Simulation summary

According to PBE, the GaAl2Sb3(11-20) surface (P3m1) (4.4 Å film) has an electron affinity of 3.7 eV.
At the BLYP level, a (110) film of InP (about 8 Å thick, with N for the outermost P) shows an electron affinity of 4.3 eV.